Simulation summary

| Compound | Space group | Method | Remark | Energy of mixing from SnGeSi and PbGeSi in the Ima2 structure [meV/atom] |
|---|---|---|---|---|
| PbSn₃Ge₄Si₄ | P1, triclinic | DFT-PBE | doubtful: it includes the strain energy of another functional's geometry | 9.829 |